DFT results

Within r2SCAN+rVV10, the band of the C-C stretch of CH bonded to two C and Ir (mixed with the scissor of CH2 bonded to two C; bend of CH bonded to two C and Ir; one mode per cell) at the reacting site after the step O-H* + Ir(MeCp)(chd) → O-Ir(chd)* + MeCpH (chd = 1,3-cyclohexadiene) on alpha-cristobalite SiO2 (101) surface carrying 4.9 × 10¹⁴ single silanols/cm² (cell area 1.6 nm²) (remark: such values missed their lab check in r2SCAN+rVV10; the product may have lower forms) is found to have a vibrational frequency in the harmonic approximation of 1457 cm^-1.
Within r2SCAN+rVV10, the band of the Si-N stretch of NH2 bonded to Si (mixed with the motion of the slab's own bonds; one mode per cell) at the reacting site before the step N-H* + B2H6 → N-B2H5* + H2 on β-Si3N4(0001) with 6.0 NH2/nm² and 6.0 NH/nm² (cell area 1.5 nm²) (remark: such values missed their lab check in r2SCAN+rVV10) is found to have a vibrational frequency in the harmonic approximation of 839 cm^-1 and a harmonic frequency with H replaced by D of 798 cm^-1.